Simulation summary

formula & case & method & remark & log10 of the net rate per site in s⁻¹, ignoring competing reactions (150 °C) & log10 of the net rate per site in s⁻¹, ignoring competing reactions (250 °C) & log10 of the net rate per site in s⁻¹, ignoring competing reactions (350 °C) \\
\hline
bare tungsten(110) & reaction Hf(NEtMe)4 → C12H31HfN4* + H* (by C-H scission; Hf(NEtMe)4 = tetrakis(ethylmethylamido)hafnium) at a full inhibitor layer of butanethiol (bound by BuSH → C4H9* + S* + ½ H2; 2.7 per nm²), less one molecule per cell,, lateral cell area 1.48 nm², under 10 Pa of gas & transition-state theory on optB88-vdW//r2SCAN+rVV10 & not checked against measurements; a product has no bond to the surface, and might desorb; assumes that the H is carried off; with estimated vibrations & 4.0 & 2.6 & 1.1 \\